crystal & symmetry & system & method & remark & formation energy E$_f$ [eV] \\
\hline
La$_2$Zr$_2$GeO$_9$ & C2/m & neutral Zr-on-La antisite (Zr$_{La}$) (14-fold site), relative to the pure elements, supercell of 28 atoms & r²SCAN+rVV10 & - & 3.33 \\
InGa$_3$Al$_2$As$_6$ & P1 & neutral missing As atom (v$_{As}$) (site 6 of 6), relative to the pure elements, supercell of 24 atoms & LDA & doubtful: it includes the strain energy of another functional's geometry & 3.52 \\
Ta$_6$Ga$_5$ & P6$_3$/mmc & neutral missing Ga atom (v$_{Ga}$) (next to 8 Ta), supercell of 44 atoms, under tantalum-rich conditions & r2SCAN & - & 2.46 \\
Zn4SeTe3 & P-43m & neutral Te-on-Se antisite, 32-atom cell, from the pure elements & LDA & doubtful: it includes the strain energy of another functional's geometry & 0.29 \\
Sc$_4$AuAg$_2$In & R-3m & neutral missing Au atom (v$_{Au}$), relative to the pure elements, supercell of 32 atoms & r2SCAN & - & 2.82 \\
Mn$_4$SnO$_8$ & C2/m & neutral missing O atom (v$_{O}$) (site 1 of 3), relative to the pure elements, supercell of 26 atoms & HSE06 & not the ground state & 3.86 \\
ZrNiAuAl & P-6m2 & neutral Au vacancy, 32-atom cell, from the pure elements & HSE06 & doubtful: it includes the strain energy of another functional's geometry & 2.23 \\
BaAlBO$_3$F$_2$ & P6$_3$/m & neutral missing Al atom (v$_{Al}$), relative to the pure elements, supercell of 48 atoms & r²SCAN+rVV10 & - & 12.97 \\
Sc$_6$N$_5$ & C2/m & neutral missing N atom (v$_{N}$) (site 2 of 3), supercell of 33 atoms, under scandium-rich conditions & MACE-MPA-0 (machine-learned potential) & - & 0.24 \\
TaWMoSe$_6$ & Cm & neutral missing Se atom (v$_{Se}$) (site 4 of 6), relative to the pure elements, supercell of 27 atoms & HSE06 & doubtful: it includes the strain energy of another functional's geometry & 2.94 \\
CuSnSbSe$_3$ & P2$_1$/m & neutral Sb-on-Se antisite (Sb$_{Se}$) (next to 3 Cu), relative to the pure elements, supercell of 24 atoms & rev-vdW-DF2 & doubtful: it includes the strain energy of another functional's geometry & 1.17 \\
NaNiO6I & P312 & neutral O vacancy, 27-atom cell, from the pure elements & LDA & doubtful: it includes the strain energy of another functional's geometry & 1.30 \\
ordered Cs$_{0.25}$Rb$_{0.25}$K$_{0.5}$Cl & P2/m & neutral missing Cs atom (v$_{Cs}$), relative to the pure elements, supercell of 32 atoms & r²SCAN+rVV10 & doubtful: it includes the strain energy of another functional's geometry & 5.86 \\
ordered Mg$_{0.25}$Zn$_{0.75}$Se$_{0.75}$Te$_{0.25}$ & Amm2 & neutral missing Mg atom (v$_{Mg}$), relative to the pure elements, supercell of 32 atoms & HSE06 & doubtful: it includes the strain energy of another functional's geometry & 5.38 \\
Au$_4$AgZn$_2$Al & R-3m & neutral Zn-on-Ag antisite (Zn$_{Ag}$), relative to the pure elements, supercell of 32 atoms & r2SCAN & - & -0.22 \\
MgPb$_3$Sn$_2$Se$_6$ & P3m1 & neutral Pb-on-Se antisite (Pb$_{Se}$) (site 6 of 6), relative to the pure elements, supercell of 36 atoms & HSE06 & doubtful: it includes the strain energy of another functional's geometry & 3.55 \\
Zr4RhGa & I422 & neutral Rh vacancy, 24-atom cell, from the pure elements & SevenNet-0 (machine-learned potential) & - & 2.26 \\
ordered Mg$_{0.5}$Zn$_{0.5}$Se & Cm & neutral O in an interstitial position (O$_{i}$), relative to the pure elements, supercell of 24 atoms & optB86b-vdW & doubtful: it includes the strain energy of another functional's geometry & -1.15 \\
cubic Li$_2$S & - & neutral H in an interstitial position (H$_{i}$), supercell of 48 atoms, under sulfur-rich conditions & LDA & doubtful: it includes the strain energy of another functional's geometry & 1.83 \\
W$_2$RuCuAl$_4$ & Pmm2 & neutral Cu-on-W antisite (Cu$_{W}$) (12-fold site), relative to the pure elements, supercell of 32 atoms & AM05 & doubtful: it includes the strain energy of another functional's geometry & -0.25 \\
Hf3Zr3CN5 & Pmm2 & neutral O interstitial, 24-atom cell, from the pure elements & SCAN & doubtful: it includes the strain energy of another functional's geometry & -0.59 \\
V$_2$CuAl & P4/mmm & neutral Al-on-Cu antisite (Al$_{Cu}$), relative to the pure elements, supercell of 32 atoms & r2SCAN & - & -0.55 \\
TaNbMoAl$_9$ & Cm & neutral Ta-on-Al antisite (Ta$_{Al}$) (next to 8 Al, 3 Mo and 1 Ta), relative to the pure elements, supercell of 36 atoms & MS-B86bl & doubtful: it includes the strain energy of another functional's geometry & 1.71 \\
Si$_2$CGe & Pm & neutral missing Si atom (v$_{Si}$) (site 3 of 8), relative to the pure elements, supercell of 32 atoms & r2SCAN & doubtful & 1.46 \\